When Sr2LiGe3 (space group Fmmm, no. 69) (r2SCAN-relaxed structure, a < b < c) is calculated with r2SCAN + SOC + Boltzmann transport with a constant mean free path (remark: the same calculation in r2SCAN missed its lab check; the mean Hall coefficient's sign depends on the scattering that is assumed; so anisotropic that a polycrystal's value can lie far from the mean), the ordinary weak-field Hall coefficient at 295 K (negative if electron-like) (field along a) is -19.2 ×10⁻¹⁰ m³/C, the ordinary weak-field Hall coefficient at 295 K (negative if electron-like) (field along b) is -34.8 ×10⁻¹⁰ m³/C, the ordinary weak-field Hall coefficient at 295 K (negative if electron-like) (field along c) is 35.4 ×10⁻¹⁰ m³/C and the ordinary weak-field Hall coefficient at 295 K (negative if electron-like) (averaged over directions) is -6.20 ×10⁻¹⁰ m³/C. We ran DFT-r2SCAN on hydrogen interstitial (H_i) in a-In-Ga-Zn-O with In:Ga:Zn = 3:2:1 (average for O sites with 4 In nearest neighbors) (remark: a learned potential made the glass; not checked against measurements) and found that its energy relative to the average O site (charge +1) is 0.07 eV. We ran DFT-HSE06 on the germanium–chromium complex (Ge_Si–Cr_i) in Si (elemental silicon) (charge +1, spin 5/2, about C2v symmetry, nucleus: Si with 4 Si at 2.33 to 2.42 Å and 1 Cr at 2.47 Å, 2.47 Å from the atom with the most spin, mean of 2 alike) and found that its net spin on the atom (in its Voronoi cell) is 0.092 electrons, its net s spin on the atom (in its PAW sphere) is -0.004 electrons, its net p spin on the atom (in its PAW sphere) is 0.017 electrons and its net d spin on the atom (in its PAW sphere) is 0.009 electrons. When the etch step (*O)3SiH + H2O(g) → (*O)3Si(OH) + H2(g) (H2O replacing H) on α-cristobalite SiO2(101) with 4.9 Si-H per nm² (1.63 nm² supercell) is calculated with r2SCAN+rVV10 (remark: not checked against measurements), the adsorption energy before reaction (negative if bound) is -0.28 eV, the reaction energy (from the separated reactants to the separated products) is -1.08 eV, the reaction energy (from the separated reactants to the adsorbed products, before desorption) is -1.14 eV and the desorption energy of the gaseous product is 0.06 eV. When isopropanol adsorbed on bare Mo(110) (1.12 nm² cell, gas at 10 Pa) is calculated with transition-state theory on rev-vdW-DF2//r2SCAN+rVV10 (remark: this method missed its lab check on desorption), the log10 of the equilibrium fractional coverage by the intact molecule, ignoring reactions (250 °C) is -3.3. We ran r2SCAN+rVV10 on the reaction [C4H10O3P]* + HfCp(NMe2)3 → NMe2* + [C4H10O3P]Hf(C5H5)(NMe2)2* (HfCp(NMe2)3 = (cyclopentadienyl)tris(dimethylamido)hafnium) at a full inhibitor layer of butylphosphonic acid (bound by BuPO3H2 → PC4H10O3* + ½ H2; 5.4 per nm²) on clean Cu(111) (1.48 nm² surface unit cell) (remark: not checked against measurements; a higher saddle may lie on the way; a surface atom is drawn up, over an unknown barrier; an inhibitor lifts off the surface, over an unknown barrier; from a constrained structure, not a true saddle; the true top may be higher) and found that its transition-state energy (relative to the separated reactants) is 0.85 eV and its activation barrier (from the adsorbed state) is 1.43 eV. When the gas-phase reaction AlH2(NCO) → AlH2 + NCO is calculated with PBE0-D3(BJ), the Al-N distance to the leaving ligand in the reactant is 1.769 Å, the total Wiberg-Mayer bond order to the leaving ligand is 0.77, the relaxed force constant of the bond that breaks is 369 N/m, the Bader charge on the leaving ligand in the reactant is -0.86 e and the electronic dissociation energy to unrelaxed fragments is 523 kJ/mol. When the gas-phase reaction WO2I → WOI + O is calculated with CCSD(T)//PBE0-D3(BJ) (remark: not checked against measurements), the reaction enthalpy at 298 K is 684.0 kJ/mol. When the gas-phase addition MoO2(acac)2 + SiH4 → MoH(O)(SiH3O)(acac)2 (acac: acetylacetonate) is calculated with r2SCAN-D4//ωB97X-D3(BJ) (remark: not checked against measurements), the reaction enthalpy at 298 K is -10.0 kJ/mol. When the reaction Ge-O + HF → Ge-F + H-O of one molecule with one Ge-O bond in GeO2 with an amorphous structure (at one 1.76 Å bond picked as typical, with the attacked Ge bonded to O at 1.74, O at 1.76, O at 1.76 and O at 1.77 Å, and the leaving O to 2 Ge at an angle of 126° to the bond) is calculated with rev-vdW-DF2 on r2SCAN+rVV10 geometries (remark: the same calculation in r2SCAN+rVV10 missed its lab check on reaction energies; a learned potential made the glass; the attacked bond doesn't fully break), the reaction energy (from the free gas and the empty glass, negative if favourable) is 0.11 eV. When an Al atom (in C2H6Al; bonded to 2 C, and to 2 O of the surface) of reacted AlMe3 (split into C2H6Al (on Al and O) and CH3 (on Al)) on bare amorphous Al2O3 substrate (θ = 0.90 nm⁻²) is calculated with r2SCAN ΔSCF on r2SCAN+rVV10 geometries (remark: its lab check passed, but had no case like this; one small patch, and a learned potential made the glass; its calibration, in a metal, may not carry over; other products may be lower), the core-level Al 2p3/2 binding energy (from the vacuum level of the adsorbate-free surface, calibrated to one measured line) is 80.04 eV. We ran LAK on r2SCAN geometries on an O atom (bonded to 2 In and 2 Zn; 2.59 Å from the defect) at an O vacancy holding two H (charge 0; as two H on metals; the missing O was bonded to 3 In and 1 Zn; nearest metals In at 1.8 Å, Zn at 2.0 Å, In at 2.2 Å, In at 2.6 Å and Ga at 3.5 Å) in amorphous InGaZnO4 (remark: such values missed their lab check; a learned potential made the glass; includes a lasting rearrangement of the glass) and found that its quadrupole coupling C_Q of ¹⁷O is 1.48 MHz. When the reaction ScCl* → Sc* + Cl* on Sc/Si-terminated ScSi(010) (axes c < a < b) is calculated with harmonic transition-state theory on RPBE//rev-vdW-DF2 (remark: the program warned about an electronic state), the log10 of the forward rate constant in s⁻¹ (200 °C) is 4.7, the log10 of the forward rate constant in s⁻¹ (300 °C) is 6.1, the log10 of the forward rate constant in s⁻¹ (400 °C) is 7.1 and the log10 of the backward rate constant in s⁻¹ (300 °C, per site at unit coverages) is 11.1. When freestanding 1T-HfS2 monolayer with one Pd adatom is calculated with rev-vdW-DF2 (remark: not checked against measurements), the formation energy when neutral (from fcc Pd) is 0.61 eV. We ran r2SCAN-D4//ωB97X-D3(BJ) on dissociative electron ionisation of an isolated AuCl(PF3) molecule giving neutral Au(PF3), Cl⁺ and 2 outgoing electrons (remark: not checked against measurements) and found that its thermochemical threshold energy at 0 K is 17.57 eV. When aqueous [VOF3(H2O)]⁻ (trigonal bipyramidal, doublet) is calculated with ωB97M-V/SMD//B3LYP-D4 with 12 explicit outer waters, the total intrinsic atomic orbital charge on the outer waters is -0.14 e. When the gas-phase reaction [B(OH)3]2 → 2 B(OH)3 is calculated with a collision-limit estimate on ωB97M-V//PBE0-D3(BJ) (remark: not checked against measurements; the dimer is a loose pair), the log10 of an upper bound on the high-pressure rate constant in s⁻¹ (200 °C) is 12.9. When the aqueous cleavage of the Si-N bond of SiF3-N(SiH3)2 (a cluster model of silicon nitride) by HO2⁻ (keeping its O-O bond) (3 further explicit waters, etchant at 1 mol/L, associative path) is calculated with PBE0-D3(BJ)/SMD//B3LYP-D4 (remark: this method missed its lab check), the Gibbs energy of the reactant complex relative to the separated reactants (25 °C) is 26.2 kJ/mol, the Gibbs energy of the first intermediate relative to the separated reactants (adduct, 25 °C) is -53.1 kJ/mol, the Gibbs energy of the second transition state relative to the separated reactants (Si-O forms, 25 °C) is -16.5 kJ/mol, the Gibbs energy of the second intermediate relative to the separated reactants (adduct, 25 °C) is -20.7 kJ/mol, the Gibbs energy of the third transition state relative to the separated reactants (4 H transfers, 25 °C) is 5.1 kJ/mol and the Gibbs energy of the third intermediate relative to the separated reactants (adduct, 25 °C) is -38.4 kJ/mol. We ran ωB97M-V//ωB97X-D3(BJ) on W(NO) → W + NO (gas phase) (remark: not checked against measurements; a ground state's spin is unsure; spin-contaminated) and found that its bond dissociation energy at 0 K is 2.68 eV. When a pair of neutral H and Te atoms in vacuum (lowest electronic state found, classical scattering, repulsive part of the potential, vs. center-of-mass energy) is calculated with scalar-relativistic CCSD(T) (remark: not checked against measurements), the momentum-transfer cross section (at 100 eV) is 1.21 Å², the momentum-transfer cross section (at 300 eV) is 0.559 Å², the momentum-transfer cross section (at 1000 eV) is 0.207 Å² and the momentum-transfer cross section (at 3000 eV) is 0.0668 Å². When the reaction N-H* + Ru(tmm)(CO)3 → N-Ru(CO)3(tmm·H)* (Ru(tmm)(CO)3 = tricarbonyl(trimethylenemethane)ruthenium) at a full inhibitor layer of hexafluoroacetylacetone (enol) (bound by Hhfac + NH2* → C5HO2F6* + NH3; 1.7 per nm²) on a-Si3N4 with an areal density of 4.3 per nm² for NH2 and 4.3 per nm² for NH (1.16 nm² surface unit cell) is calculated with optB88-vdW//r2SCAN+rVV10 (remark: not checked against measurements; from a constrained structure, not a true saddle; its edge-sharing tetrahedra may be unusually reactive; one patch of a glass that a learned potential made; the slab has a lower form), the transition-state energy (relative to the separated reactants) is 2.06 eV, the activation barrier (from the adsorbed state) is 2.74 eV and the shift of the transition-state energy by the inhibitor (inhibited less uninhibited surface, each at its best site) is 1.93 eV. We ran DFT-r2SCAN on an In atom (neighbours O at 1.97, 2.00, 2.03 and 2.22 Å; nearest metal In at 3.00 Å; 2.42 Å from the defect) at an O vacancy (charge +2; the missing O was bonded to 1 In and 2 Zn; nearest metals In at 2.4 Å, Zn at 2.4 Å, Zn at 2.7 Å, In at 3.6 Å and In at 3.7 Å) in amorphous In-Zn oxide (In:Zn = 5:1) (remark: such values missed their lab check, which had only other elements; a learned potential made the glass) and found that its quadrupole coupling C_Q of ¹¹⁵In is 498 MHz and its field-gradient asymmetry η is 0.71. We ran transition-state theory on rev-vdW-DF2//r2SCAN+rVV10 on the reaction Ru(PhEt)(Et-chd) → Ru(PhEt)* + Et-chd* (Ru(PhEt)(Et-chd) = (1-ethyl-1,4-cyclohexadiene)(ethylbenzene)ruthenium) at a full inhibitor layer of acetylacetone (enol) (bound by Hacac → C5H7O2* + ½ H2; 2.5 per nm²), less one molecule per cell, on clean Ru(0001) (surface cell area 1.57 nm², p = 10 Pa) (remark: not checked against measurements; a spectator ligand has slipped on or left its metal; from a constrained structure, not a true saddle; the inhibitors move aside, over an unknown barrier; with estimated vibrations) and found that its log10 of the net rate per site in s⁻¹, ignoring competing reactions (150 °C) is -20.3, its log10 of the net rate per site in s⁻¹, ignoring competing reactions (250 °C) is -16.5 and its log10 of the net rate per site in s⁻¹, ignoring competing reactions (350 °C) is -13.8. When Ir(C2H4)2Cp adsorbed on Ir(211) precovered with 5.5 H per nm² (1.82 nm² surface supercell) is calculated with rev-vdW-DF2, the net Bader charge on the adsorbate is -0.29 e, the work function change on adsorption is -0.78 eV and the highest harmonic wavenumber of the adsorbate is 3021 cm-1. We ran DFT (LDA) on Ti-site co-substituted CaTiO3 perovskite (1 Al + 1 Nb, 8-f.u. cell) (lowest arrangement found, stress-free, space group P-1, pseudocubic axes a ≤ b ≤ c, single domain at 0 K and fixed strain) (remark: the same calculation in r2SCAN+rVV10 missed its lab check; functionals disagree over twofold along one direction; r2SCAN+rVV10 overestimates undoped CaTiO3's permittivity) and found that its lowest principal static permittivity is 94.6, its middle principal static permittivity is 119 and its highest principal static permittivity is 144. We ran DFT-r2SCAN on L10 InMg (remark: not checked against measurements) and found that its product ρλ of resistivity and mean free path (constant mean free path, along a) is 7.77 ×10⁻¹⁶ Ω m², its product ρλ of resistivity and mean free path (constant mean free path, along c) is 8.74 ×10⁻¹⁶ Ω m² and its product ρλ of resistivity and mean free path (constant mean free path, averaged over directions) is 8.07 ×10⁻¹⁶ Ω m². When a Ge atom (bonded to 2 O at 1.73 to 1.75 Å and 2 N at 1.88 Å; 2.2 Å into the amorphous GeO2 from the interface) in a stack of crystalline Ge(001) with a nitrided GeO2 overlayer is calculated with HSE06 ΔSCF (remark: atoms' shifts narrowly missed their lab check; one small model of the interface; includes this model's interface dipole), the core-level Ge 2p binding-energy shift (relative to the mean line inside the Ge) is 1.88 eV. We ran r2SCAN+rVV10 on the reaction Al-N + HF → Al-F + H-N of one molecule with one Al-N bond in AlN with an amorphous structure (at one 1.99 Å bond picked as typical, with the attacked Al bonded to 4 N, and the leaving N to 4 Al at angles of 102°, 103° and 126° to the bond, in the product) (remark: a learned potential made the glass; other bonds change too; the molecule falls apart with no barrier) and found that its distance from the attacked Al to the leaving N is 3.29 Å, its distance from the attacked Al to the molecule's F is 1.77 Å, its distance from the molecule's F to the transferred H is 3.17 Å and its distance from the leaving N to the transferred H is 1.03 Å. We ran harmonic transition-state theory on RPBE//rev-vdW-DF2 on CF2O* → CF2* + O* on Co(0001) and found that its log10 of the backward rate constant in s⁻¹ (300 °C, per site at unit coverages) is 5.0 and its log10 of the reaction probability per collision from the gas (300 °C) is -13.3. We ran LDA on r2SCAN+rVV10 geometries on a free-standing (101) film of 5 cation layers cut from tetragonal (P42/nmc) HfO2 (indexed on a 3.6 × 3.6 × 5.2 Å cell, at +3% biaxial strain, bare, held to its symmetry) (remark: not checked against measurements; keeps its phase only while its symmetry is held) and found that its surface energy (mean of both faces, relative to the equally strained crystal) is 1.70 J/m², its energy relative to the bulk monoclinic (P21/c) phase without strain is 683.7 meV per cation and its magnitude of the difference between its faces' vacuum levels is 0.00 eV. When SnGa5Ba5 (space group P-6m2, no. 187) (at the r2SCAN equilibrium geometry) is calculated with DFT-PBEsol, the ballistic conductance per area (across the (0001) plane) is 0.188 ×10¹⁵ S/m², the ballistic conductance per area (across the (10-10) plane) is 0.181 ×10¹⁵ S/m², the ballistic conductance per area (across the (11-20) plane) is 0.192 ×10¹⁵ S/m² and the ballistic conductance per area (across the (10-11) plane) is 0.197 ×10¹⁵ S/m². We ran RPBE//PBE0-D3(BJ) on the gas-phase reaction Al(N(CH3)2)2(iPr-amd) → Al(CH3CH(CH3)NC(CH2)NCH(CH3)CH3)(N(CH3)2) + HN(CH3)2 (iPr-amd: N,N'-diisopropylacetamidinate) (remark: the same calculation in ωB97M-V missed its lab check on main-group barriers; the saddle lies below the separated products) and found that its activation enthalpy at 298 K (one step) is 174.4 kJ/mol.